Formula & Symmetry & Theory & Result \\
\hline
TiPt$_3$Au$_2$ & Cmmm & PET-OMat-S (machine-learned potential) & VRH shear modulus G 68.31 GPa; VRH Young's modulus 183.4 GPa; Poisson's ratio (Voigt–Reuss–Hill average) 0.343; longitudinal sound speed in the polycrystalline material 4.025 km s⁻¹; shear sound speed (polycrystalline) 1.970 km s⁻¹; Debye temperature (elastic) 260.6 K \\
MnFe$_3$PdNi$_3$ & Imm2 & MACE-MPA-0 (machine-learned potential) & VRH shear modulus G 73.17 GPa; VRH Young's modulus 189.4 GPa; Poisson's ratio (Voigt–Reuss–Hill average) 0.294; longitudinal sound speed in the polycrystalline material 5.410 km s⁻¹; shear sound speed (polycrystalline) 2.920 km s⁻¹; Debye temperature (elastic) 421.4 K \\
Cu$_3$ZnAl$_2$ & P4/mmm & PET-MAD-S 1.6 (machine-learned potential) & VRH shear modulus G 44.49 GPa; VRH Young's modulus 118.7 GPa; relative total energy (Immm phase taken as zero) 0.030 meV atom⁻¹; Poisson's ratio (Voigt–Reuss–Hill average) 0.334 \\
NbMo$_2$Pt$_2$Ga$_6$ & Cm & PET-OMat-S (machine-learned potential) & VRH shear modulus G 37.08 GPa; VRH Young's modulus 101.8 GPa; Poisson's ratio (Voigt–Reuss–Hill average) 0.373; longitudinal sound speed in the polycrystalline material 4.199 km s⁻¹; shear sound speed (polycrystalline) 1.891 km s⁻¹; Debye temperature (elastic) 252.4 K \\